Within DFT (r2SCAN), missing O atom near the interface of amorphous ZrO2 with amorphous Al2O3 (interface 1, depth 1.9 Å into a-Al2O3, 3 aluminum neighbors) (remark: one site in one model; one charge is only metastable; includes a wider rearrangement of the stack; not converged with the cell's size; a lower structure may be missing; the same calculation in HSE06 missed its lab check) is found to have a thermodynamic charge-state transition energy (+2/+1) measured from the valence band top of amorphous ZrO2 of 5.01 eV.